RaO (radium oxide) in P6₃/mmc, (112̄0) surface plane, 7.8 Å film by PET-MAD-S 1.6 (machine-learned potential) => surface energy 0.09 J/m²
SrCa₃Zn₂ intermetallic in P4mm by HSE06 hybrid DFT => density of states within about 0.4 eV of the Fermi level 0.688 states/eV per atom
Ca₂IrAuIn₄ intermetallic in Pm by HSE06 hybrid DFT => density of states within about 0.4 eV of the Fermi level 0.364 states/eV per atom
sodium iron oxide (Na₄FeO₃) in Cc by r2SCAN meta-GGA => largest spin moment on one atom 3.477 μB